{"compound": "As1 Hg1 P1", "space_group": "No. 51", "system": "1/1 SL", "method": "PET-MAD-S 1.6 (machine-learned potential)", "remark": "doubtful: it relaxed to a cell whose proportions differ from the given one's by over 8%", "formation energy from the elements [eV atom⁻¹]": 0.04}
{"compound": "ordered CsCdP₀.₅Sb₀.₅", "space_group": "No. 99", "method": "r2SCAN", "formation energy from the elements [eV atom⁻¹]": -0.46}